When cleavage fracture on (10-10) planes in SiC (P63mc) (6H polytype, a cut that shares one atomic plane's atoms between the two sides, with Si and C outermost on both sides) is calculated with r²SCAN+rVV10 on r²SCAN geometries (remark: not checked against measurements; this cut was chosen for its relaxed work, and a flat one may break fewer bonds), the rigid work of separation (both faces together, unrelaxed) is 7.99 J/m² and the peak traction (in rigid separation, estimated at r2SCAN's peak opening) is 58.1 GPa.